crystal & symmetry & case & method & remark & density of states within about 0.4 eV of the Fermi level [states/eV per atom] & spin polarisation near the Fermi level [%] & net spin moment of the cell [μB] & largest spin moment on one atom [μB] \\
\hline
Mn4CrO8 & #12 & neutral Mn interstitial, 26-atom cell & OFR2 & not the ground state & 0.379 & -10.19 & 40.26 & 4.268 \\